Crystal & Case & Method & Remark & Result \\
\hline
gaseous BeF2 & name: beryllium difluoride & CCSD(T)//ωB97X-D3(BJ) & not checked against measurements & ionization energy without geometry relaxation 15.62 eV; adiabatic ionisation energy 15.22 eV \\
gaseous RhMeCl & name: chloro(methyl)rhodium & PBE0-D3(BJ)//ωB97X-D3(BJ) & not checked against measurements & ionization energy without geometry relaxation 8.74 eV; adiabatic ionisation energy 8.62 eV; EA_vert 1.48 eV; adiabatic electron affinity (AEA) 2.03 eV; anion vertical electron detachment energy (VEDE) 2.59 eV \\
gaseous In(NHMe) & name: (methylamido)indium & B2GP-PLYP-D3(BJ)//ωB97X-D3(BJ) & not checked against measurements & ionization energy without geometry relaxation 7.88 eV; adiabatic ionisation energy 7.25 eV \\
gaseous CF3OH & name: trifluoromethanol & r2SCAN-D4//ωB97X-D3(BJ) & this method's mean absolute error is over its lab check's limit & ionization energy without geometry relaxation 13.21 eV \\
gaseous SiMe(OH)3 & name: trihydroxy(methyl)silane & ωB97M-V//ωB97X-D3(BJ) & not checked against measurements & ionization energy without geometry relaxation 11.19 eV; adiabatic ionisation energy 9.93 eV \\
gaseous SnS & name: tin monosulfide & PBE0-D3(BJ)//ωB97X-D3(BJ) & not checked against measurements & ionization energy without geometry relaxation 9.41 eV; adiabatic ionisation energy 9.09 eV; EA_vert 0.87 eV; adiabatic electron affinity (AEA) 1.01 eV; anion vertical electron detachment energy (VEDE) 1.05 eV \\
gaseous ReS2 & name: rhenium disulfide & ωB97M-V//ωB97X-D3(BJ) & not checked against measurements & ionization energy without geometry relaxation 8.88 eV; EA_vert 2.71 eV; adiabatic electron affinity (AEA) 2.79 eV; anion vertical electron detachment energy (VEDE) 2.92 eV \\
gaseous LuOF & name: fluorooxolutetium & PBE0-D3(BJ)//ωB97X-D3(BJ) & not checked against measurements & ionization energy without geometry relaxation 8.91 eV; adiabatic ionisation energy 8.39 eV; EA_vert 1.50 eV; adiabatic electron affinity (AEA) 1.56 eV; anion vertical electron detachment energy (VEDE) 1.64 eV \\